{"formula": "reaction of adsorbed RhF6 with adsorbed BH2 to form adsorbed RhF5 and BH2F on Rh(111)", "xc": "harmonic transition-state theory on optB88-vdW//rev-vdW-DF2", "remark": "the same calculation in rev-vdW-DF2 missed its lab check on barriers; further bonds break past the saddle", "log10(kf/s⁻¹) at 200 °C, per site at unit coverages": 9.0, "log10(kf/s⁻¹) at 300 °C, per site at unit coverages": 9.7, "log10(kf/s⁻¹) at 400 °C, per site at unit coverages": 10.2, "base-10 logarithm of the per-site reverse rate constant in s⁻¹ at 300 °C and unit coverages": 1.4}
{"formula": "bare CoSi2(111), ending in a Si-Co-Si trilayer", "case": "surface Co atom (bonded to 7 Si, and to W of the adsorbate; 0.6 Å below the adsorbate-free surface's top heavy atom) beside reacted W(CO)6 (split into C5O5W (on Co and Si) and CO (on Co)), coverage 0.91 per nm²", "xc": "r2SCAN ΔSCF on r2SCAN+rVV10 geometries", "remark": "its lab check passed, but had no case like this; its calibration, in a metal, may not carry over; other products may be lower", "Co 2p3/2 binding energy (referenced to the Fermi level, calibrated to one measured line) [eV]": 778.38}
{"formula": "stepped 4H-SiC(0001) surface with bilayer steps, H-terminated except at the reaction site", "case": "reaction SiCl3CH3(g) → SiCl2CH3* + Cl* (dissociative adsorption; SiCl2CH3 goes to the C atom and Cl to the Si atom) at an atom of a step's edge and a top atom bonded to it (bare C and bare Si), in-plane supercell area 2.62 nm²", "xc": "ωB97M-V//r2SCAN+rVV10", "remark": "not checked against measurements", "adsorption energy prior to reaction, negative for binding [eV]": -0.85, "reaction energy relative to the separated reactants [eV]": -2.23}
{"formula": "SiH2CH3* dissociation to SiHCH3* + H* on Ni-terminated δ-Ni2Si(100) (cell axes ordered b < a < c)", "xc": "harmonic transition-state theory on RPBE//rev-vdW-DF2", "log10 kf(200 °C) in s⁻¹": 10.1, "log10 kf(300 °C) in s⁻¹": 10.7, "log10 kf(400 °C) in s⁻¹": 11.1, "base-10 logarithm of the per-site reverse rate constant in s⁻¹ at 300 °C and unit coverages": 13.0}
{"formula": "monoclinic (P21/c) HfO2 with Al on 12.5% of the cation sites and compensating vacancies on 3.12% of the O sites, with the dopants clustered on neighbouring sites", "case": "variable-cell relaxation to zero stress, Hf28Al4O62 supercell", "xc": "hybrid DFT (HSE06)", "remark": "not checked against measurements", "calculated electronic band gap (counting any defect levels) [eV]": 5.48}
{"formula": "amorphous HfO2 with 6.7 OH per nm²", "case": "(cyclopentadienyl)tris(dimethylamido)hafnium adsorbed on a full inhibitor layer of 2,2,6,6-tetramethyl-3,5-heptanedione (enol) (bound by Hthd + OH* → C11H19O2* + H2O; 1.7 per nm²), less one molecule per cell,, 1.19 nm² cell", "xc": "r2SCAN+rVV10", "remark": "not checked against measurements; one patch of a glass that a learned potential made", "molecular adsorption energy, E(surface + molecule) − E(surface) − E(molecule) [eV]": -1.14}
{"formula": "amorphous indium zinc oxide with an atomic In:Zn ratio of 5:1", "case": "102 O atoms, pristine, quenched model 1", "xc": "DFT (r2SCAN)", "remark": "such values missed their lab check; a learned potential made the glass", "average absolute nuclear quadrupole coupling constant C_Q of ¹⁷O across all sites [MHz]": 3.03, "magnitude of the ¹⁷O quadrupole coupling constant C_Q averaged over the 26 atoms with 3 metal nearest neighbors [MHz]": 4.85, "magnitude of the ¹⁷O quadrupole coupling constant C_Q averaged over the 71 atoms with 4 metal nearest neighbors [MHz]": 2.46, "magnitude of the ¹⁷O quadrupole coupling constant C_Q averaged over the 5 atoms with 5 metal nearest neighbors [MHz]": 1.63}
{"formula": "electron-impact production of O⁺ from gaseous MoO with neutral Mo and 2 free electrons in the final state", "xc": "r2SCAN-D4//ωB97X-D3(BJ)", "remark": "not checked against measurements", "0 K thermochemical limit for the reaction [eV]": 19.03}
{"formula": "*CHNH → *CNH + *H over Mo(110)", "xc": "r2SCAN+rVV10//rev-vdW-DF2", "remark": "not checked against measurements", "ΔE_rxn (species adsorbed separately) [eV]": -0.10}
{"formula": "the gas-phase dissociative electron attachment e⁻ + TiF(OH)2 → TiF(OH)⁻ + OH", "xc": "PBE0-D3(BJ)//ωB97X-D3(BJ)", "remark": "not checked against measurements", "0 K thermochemical limit for the reaction [eV]": 4.46}
{"formula": "reaction Ir(MeCp)(chd)* → Ir(MeCp)* + chd* on Ir(211)", "case": "chd: 1,3-cyclohexadiene", "xc": "harmonic transition-state theory on optB88-vdW//rev-vdW-DF2", "remark": "the same calculation in rev-vdW-DF2 missed its lab check on barriers; DFT didn't follow the whole path; an earlier saddle may be higher", "log10 kf(200 °C) in s⁻¹": 7.2, "log10 kf(300 °C) in s⁻¹": 8.2, "log10 kf(400 °C) in s⁻¹": 8.9, "base-10 logarithm of the per-site reverse rate constant in s⁻¹ at 300 °C and unit coverages": -5.7, "log10 of the reactive sticking probability at 300 °C": 0.0}
{"formula": "gas-phase negative ion formation via e⁻ + MoCl(CO)5 → Mo(CO)5⁻ + Cl", "xc": "PBE0-D3(BJ)//ωB97X-D3(BJ)", "remark": "not checked against measurements", "0 K thermochemical limit for the reaction [eV]": 0.57}
{"formula": "amorphous MoO3 with 4.1 OH/nm² (model of the native oxide on Mo)", "case": "reaction O-H* + Ru(EtCp)2 → O-Ru(EtCp)* + EtCpH (Ru(EtCp)2 = bis(ethylcyclopentadienyl)ruthenium), in-plane cell area 1.46 nm²", "xc": "r2SCAN+rVV10", "remark": "this method missed its lab check on barriers; an electron probably moves on adsorption; its electronic state is in doubt; one patch of a glass that a learned potential made; the adsorbed molecule is an ion", "activation barrier relative to the adsorbed state [eV]": 1.35}
{"formula": "wurtzite AlN with 8.33% Mg and 8.33% Zr on the cation sublattice", "case": "fully relaxed, one Al40Mg4Zr4N48 SQS, uniform switching through the layered hexagonal (P6_3/mmc) structure", "xc": "r2SCAN+rVV10", "mean anion displacement between the two polarization states, relative to the cations [Å]": 1.129, "Z* of an anion averaged over its travel [e]": -2.98}
{"formula": "β-Si3N4(0001) with 6.0 × 10¹⁴ NH2/cm² and 6.0 × 10¹⁴ NH/cm²", "case": "etch step (*N)2(*NH)SnF + H2O(g) → (*N)2SnF(OH)···*NH2 (H2O adding across the Sn-N back bond (to *NH); Sn in place of the reacting Si atom), A_cell = 1.50 nm²", "xc": "transition-state theory on HSE06-D3(BJ)//r2SCAN+rVV10 with a CCSD(T) cluster correction", "remark": "r2SCAN+rVV10 missed its lab check on barriers", "log10 of the elementary-step rate per free surface site in s⁻¹ from the gas at p = 1 Torr and T = 25 °C": -3.4, "log10 of the elementary-step rate per free surface site in s⁻¹ from the gas at p = 1 Torr and T = 250 °C": -1.3, "log10 of the elementary-step rate per free surface site in s⁻¹ from the gas at p = 1 Torr and T = 600 °C": -0.1, "log10 k (k in s⁻¹, reaction from the adsorbed state, 25 °C)": 2.6, "log10 k (k in s⁻¹, reaction from the adsorbed state, 250 °C)": 7.2, "log10 k (k in s⁻¹, reaction from the adsorbed state, 600 °C)": 9.7}
{"formula": "Mn in place of Hf at the 180° domain wall on (010) in polar orthorhombic (Pca21) Hf0.5Zr0.5O2", "case": "with the tetragonal pattern reversed and the polar layers in register, which is locally Pbca, cations ordered in planes that alternate along c, charge 0, defect at (0, 0, 0) of the non-polar parent's cell, one defect per 53 Å² of wall", "xc": "r2SCAN on r2SCAN+rVV10 geometries", "remark": "not checked against measurements", "defect binding energy at the domain wall, where positive values favor binding [eV]": -0.001, "absolute domain-to-domain energy difference of the defect [eV]": 0.001}